First-principles data

compound	symmetry	system	theory	dilatation ΔV/V [%]
Al2PAs	P3m1	P = 1.5 GPa	PBE	-1.914
PbZnTe2	I4/mcm	at 3 GPa	PBEsol	-5.363
RuCu9Al2	P-3m1	at 10 GPa	r2SCAN	-5.212
Cs2AgGaCl6	P4/mmm	at 1 GPa	PBEsol	-3.063
α-berlinite (aluminium phosphate)	-	P = 5 GPa	PBE	-12.00
Mg2AsBr	R3m	at 4 GPa	PBE	-12.77
GeSi2N4	R3m	P = 5 GPa	LDA	-1.632
vanadium(V) oxide	I4/mmm	P = 8 GPa	PBEsol	-5.321
CdPbO2	P4mm	P = 3 GPa	rev-vdW-DF2	-8.308
yttrium chloride	P6_3/m	P = 1 GPa	r2SCAN	-3.100
Li2MgSi2O6	R-3	P = 3 GPa	PBE	-5.877
InGaSeTe	P-6m2	P = 2 GPa	PBE+D3(BJ)	-5.726
TaNbN2	P-6m2	at 3 GPa	PBEsol	-0.833
PbHfO2S	P4/mmm	P = 5 GPa	PBE	-4.041
InGaSe2	R3m	P = 2 GPa	r2SCAN+D3(BJ)	-5.804
NbNO	I4_1md	P = 4 GPa	PBE	-2.275
D022 titanium trialuminide	I4/mmm	P = 4.5 GPa	PBEsol	-3.675
Sn6O	P-31m	P = 8 GPa	PBEsol	-9.837
InGaSSe	P-6m2	P = 2 GPa	PBE+D3(BJ)	-5.346
lutetium niobate	P-4m2	P = 5 GPa	r2SCAN	-2.504
yuanjiangite (AuSn)	-	P = 1 GPa	PBEsol	-1.056
Li2BiNbO6	P4/m	P = 8 GPa	r2SCAN	-4.943
cupric oxide	P4_2/mmc	P = 6 GPa	PBE	-3.951
Pb2NCl	R-3m	at 3 GPa	PBE	-4.971
Ti3VO8	P-4m2	at 5 GPa	PBE	-2.825
W2MoReS8	P3m1	P = 8 GPa	PBE+D3(BJ)	-9.454
LiMn3Fe2O8	R3m	P = 3 GPa	PBEsol	-1.513
L10 NiFe	-	P = 3 GPa	PBEsol	-1.435
AlBN2	P3m1	P = 4 GPa	rev-vdW-DF2	-1.761
GeBiSbSe4	I-4m2	P = 3 GPa	PBEsol	-4.679
AuSbAsCl	P3m1	P = 2 GPa	PBE+D3(BJ)	-3.994
NbRuN2	P-6	P = 1.5 GPa	PBEsol	-0.482